Compound & Symmetry & Case & Theory & Maximum atom-resolved spin moment [μ_B] \\
\hline
NiZn₅O₆ & C2/m & +4.5% shear, axes [100] and [010] & OFR2 & 1.561 \\